Task: estimate the PBEsol result for neutral antisite In on the P sublattice (site 6 of 8) in monoclinic ordered In₀.₁₂₅Ga₀.₆₂₅Al₀.₂₅P (Pm) (32 atoms per supercell, pure elements as reference) (remark: doubtful).
Answer: energy of formation 3.35 eV

Q: What does r2SCAN give for a neutral As monovacancy (site 3 of 4) in monoclinic As₄Ga₃In₃Sb₂ (Pm) (24 atoms per supercell, pure elements as reference)?
A: The energy of formation is 2.38 eV.

Task: estimate the HSE06 result for a neutral In monovacancy in trigonal InPdSr (P31m) (27 atoms per supercell, pure elements as reference) (remark: doubtful: it includes the strain energy of another functional's geometry).
Answer: energy of formation 1.22 eV

Task: estimate the MACE-MPA-0 (machine-learned potential) result for a neutral Pt monovacancy (next to 8 Mg and 4 Pt) in tetragonal Mg₂Pt₃Zr (P4/mmm) (24 atoms per supercell, pure elements as reference).
Answer: energy of formation 1.53 eV